Crystal  Space group  System  Theory  Result
zirconium disulfide (ZrS2)  P21/c  uniaxially strained by +0.75% along [001]  DFT-PBEsol  longest Zr–neighbour distance in the first coordination sphere 2.662 Å; mean ε_trans -0.156 %
Hf2ZrGeO8  P2/m  (001)-plane biaxial strain: -1.5%  DFT (r2SCAN)  longest Zr–neighbour distance in the first coordination sphere 2.116 Å; strain along the (001) plane normal 1.795 %
ZrAlB4  Pmmm  -  DFT-PBE  longest Zr–neighbour distance in the first coordination sphere 2.491 Å
ZrTiSe4  P2/m  (100)-plane biaxial strain: +2.4%  r2SCAN+D3(BJ)  longest Zr–neighbour distance in the first coordination sphere 2.691 Å; strain along the (100) plane normal -1.271 %
ZrI4  P2/c  -1.2% uniaxial strain along [100]  PBE+D3(BJ)  longest Zr–neighbour distance in the first coordination sphere 3.029 Å; mean ε_trans 0.339 %
ZrTi2Si2Ge  Cmmm  -  DFT-PBE  longest Zr–neighbour distance in the first coordination sphere 3.056 Å
ZrTiH4  C2/m  (001)-plane biaxial strain: -3%  DFT-PBE  longest Zr–neighbour distance in the first coordination sphere 2.124 Å; strain along the (001) plane normal 4.668 %
Zr5C2N3  C2/m  uniaxially strained by +1.5% along [100]  DFT (r2SCAN)  longest Zr–neighbour distance in the first coordination sphere 2.369 Å; mean ε_trans -0.306 %
HZO (HfZrO4)  Pc  (001)-plane biaxial strain: +3%  DFT-PBE  longest Zr–neighbour distance in the first coordination sphere 2.361 Å; strain along the (001) plane normal -2.402 %
zirconium tetrachloride (ZrCl4)  P2/c  at a pressure of 8 GPa  r2SCAN+D3(BJ)  longest Zr–neighbour distance in the first coordination sphere 2.605 Å; volumetric change -21.53 %
Zr2NbRu3Si3  Amm2  uniaxially strained by -2% along [010]  DFT-PBEsol  longest Zr–neighbour distance in the first coordination sphere 3.051 Å; mean ε_trans 0.692 %
ZrTa2Si6  C222  (010)-plane biaxial strain: -0.8%  DFT (r2SCAN)  longest Zr–neighbour distance in the first coordination sphere 2.888 Å; strain along the (010) plane normal 0.272 %